ωB97M-V/SMD//B3LYP-D4 with no outer waters gives [WF<sub>4</sub>(OH)<sub>2</sub>]²⁻(aq) (six-coordinate octahedral, total spin 1) an energy of the highest occupied molecular orbital of -6.534 eV, a LUMO level (possibly a diffuse orbital) of 1.013 eV, a Gibbs energy of solvation in a continuum solvent of -871.1 kJ mol⁻¹ and a dipole moment about the center of mass of 4.88 D. ωB97M-V/SMD//B3LYP-D4 with no outer waters gives [Zr(C<sub>6</sub>H<sub>10</sub>NO<sub>4</sub>)(OH)(H<sub>2</sub>O)<sub>2</sub>] in water (capped octahedral, singlet, ligand bound by 2 alcohol O, 1 amine N and 1 carboxyl O; ligand, in any protonation state: bicinate) an energy of the highest occupied molecular orbital of -9.760 eV, a LUMO level (possibly a diffuse orbital) of 0.673 eV, a Gibbs energy of solvation in a continuum solvent of -162.5 kJ mol⁻¹ and a molecular dipole moment of 12.05 D.